First-principles data

Compound, Space group, Case, Functional, N(E) within ~0.4 eV of E_F [states/eV per atom]
tetragonal Pd6ScSb, P4/mmm, "substitutional arsenic on the antimony site (As(Sb)), 1 of 4 replaced", r²SCAN+SOC, 0.438